Computed values

[vdW-DF-cx] Ti4AuC2As [P-6m2], Cu substituting for Au, 1 in 4: N(E) within ~0.4 eV of EF = 0.661 states/eV per atom
[DFT (r2SCAN)] SnGeTe2 [Pm, No. 6], Al incorporated on the Ge sublattice (site 2 of 2), 1 of 8 replaced: calculated HOMO-LUMO energy gap ΔEHL = 0.000 eV